We ran r2SCAN with HSE06 band edges on Er on C's site in C [Fd-3m] (remark: not converged with the cell's size; an unsure finite-size correction; the host's gap may be too narrow; this method missed its lab check; 4f levels left out) and found that its transition level above valence band (+2/+1) is 0.34 eV and its transition level below conduction band (+2/+1) is 4.96 eV.
We ran dielectric-dependent range-separated hybrid r2SCAN on O2_Se defect in free-standing single-layer 2H-MoSe2 (remark: a charge is only barely stable; such values missed their lab check) and found that its transition level above valence band (+1/0) is 0.06 eV, its transition level below conduction band (+1/0) is 2.37 eV and its transition level relative to the vacuum level (+1/0) is -5.92 eV.
We ran HSE on vanadium on W's site in free-standing monolayer WSe2 (2H) under 2% biaxial compression (remark: depends on the cell's size; such values missed their lab check) and found that its transition level above valence band (+1/0) is -0.24 eV, its transition level below conduction band (+1/0) is 2.39 eV and its transition level relative to the vacuum level (+1/0) is -5.65 eV.
When Ga_Al in corundum (alumina) (most stable geometry for each charge state) is calculated with DD-r2SCAN (remark: not checked against measurements), the transition level above valence band (+1/0) is 1.09 eV, the pressure coefficient of the transition level's height above the valence band (+1/0) is -12 meV/GPa and the pressure coefficient of the transition level's depth below the conduction band (+1/0) is 62 meV/GPa.